Calculated properties

Formula & Symmetry & Case & Theory & Result \\
\hline
TiTaAl & P63/mmc & - & DFT (r2SCAN) & rms displacement at 298 K (Ti, c) 0.071 Å; rms displacement at 298 K (Ti, perpendicular to c) 0.063 Å; rms displacement at 298 K (Ta, c) 0.056 Å; rms displacement at 298 K (Ta, perpendicular to c) 0.057 Å; rms displacement at 298 K (Al, c) 0.073 Å; rms displacement at 298 K (Al, perpendicular to c) 0.069 Å \\
triclinic Y$_{4}$Al$_{4}$O$_{11}$ & P1 & - & DFT (r2SCAN) & electronic permittivity 4.64; ionic permittivity 14.2; refractive index 2.15; birefringence 0.117; reflectance below the gap 0.134; electronic polarisability 26.6 Å³ per formula unit \\
Ca2MgSbAs & Cmc21 & - & r²SCAN+rVV10 and r²SCAN & elastic constant (C11) 100 GPa; elastic constant (C12) 29.9 GPa; elastic constant (C13) 31.6 GPa; elastic constant (C22) 75.5 GPa; elastic constant (C23) 23.4 GPa; elastic constant (C33) 64.8 GPa \\
triclinic Sr$_{2}$Cu(HSeO$_{3}$)$_{2}$(SeO$_{3}$)$_{2}$ & P$\bar{1}$ & evaluated at temperature T = 300 K & DFT (r2SCAN) & frequency below which heat is carried (50%) 37 cm-1; frequency below which heat is carried (90%) 146 cm-1 \\